Computed values

gaseous Si(SiCl3)⁺, rearranged, cation of: (trichlorosilyl)silicon by ωB97M-V//ωB97X-D3(BJ) → spin multiplicity of the ground state 1
elementary step Al(C2H5)2* + RuCl2(CO)3* → Al(C2H5)2Cl* + RuCl(CO)3* on Al-terminated RuAl(100) by RPBE//rev-vdW-DF2 (remark: this method puts whole depositions too far uphill) → reaction energy relative to isolated adsorbed species, without coadsorbate interactions -0.85 eV
the gas-phase dissociative ionization e⁻ + MoOCl2 → MoOCl + Cl⁺ + 2 e⁻ by ωB97M-V//ωB97X-D3(BJ) (remark: not checked against measurements) → thermochemical threshold Eth(0 K) 17.39 eV
adlayer of RhCp on Rh(111), 1.57 nm² cell by rev-vdW-DF2 (remark: not checked against measurements; lies above a mixture of thinner and denser layers in rev-vdW-DF2) → mean reaction energy per adsorbate for forming the adlayer from Rh(s), CH4(g) and H2(g), at 1.3 nm⁻² 5.09 eV, mean reaction energy per adsorbate for forming the adlayer from Rh(s), CH4(g) and H2(g), at 5.1 nm⁻² 5.75 eV
Ti-N bond breaking by aqueous HCl etchant on surface-oxidized Ti nitride (surface cluster model Ti(OH)3-NHTi(OH)3), 3 further explicit waters, etchant at 1 mol/L, its parts already together, a path on which the metal first binds the new group by ωB97M-V/SMD//B3LYP-D4 (remark: this method missed its lab check; includes the metal's uptake of water; the metal may hold too few waters; forms with a further bridge, which can be much lower, were left out) → electronic energy of the reactant complex relative to the isolated reactants -117.7 kJ mol⁻¹, TS1 electronic energy relative to the free reactants (Ti-Cl bond forms) -111.4 kJ mol⁻¹, Eel(intermediate) − Eel(separated reactants) with the bond intact and a new non-H2O ligand on the metal -118.3 kJ mol⁻¹, TS2 electronic energy (Ti-N bond breaks, vs. free reactants) -90.8 kJ mol⁻¹, electronic energy of the post-reactive complex measured from the reactants at infinite separation -171.2 kJ mol⁻¹
C on B's site beside C on N's site in free-standing monolayer h-BN by HSE06 → charge state with the lowest formation energy at midgap EF 0.00 e, exclusively stable charge state 0.00 e
interfacial H in the Mo(110)/Ti-TiN(111) coincidence interface (Ti-terminated TiN), one solute atom per 0.98 nm², matched at 14:13 surface cells, rotated by 0.8°, TiN strained by 0.2% and -2.7% by RPBE (remark: the same calculation in r2SCAN missed its lab check; an idealized interface, with no sites tried inside the TiN) → effect of solute on work of separation, per solute atom, Rice-Wang (positive = cohesion-enhancing, negative = embrittling), Mo-side fracture surface carrying the solute -0.35 eV
α-cristobalite SiO2(101) with 4.9 single silanols per nm², C atom (in CF2; bonded to 2 F, and to O and Si of the surface) of reacted CF2 (turned into CHF2O (with OH from the slab, on Si)), coverage 0.61 per nm² by PBEsol ΔSCF on r²SCAN+rVV10 geometries (remark: not checked against measurements; other products may be lower) → C 1s BE shift from C with 2 bonded F neighbors in CF2 vapor -2.21 eV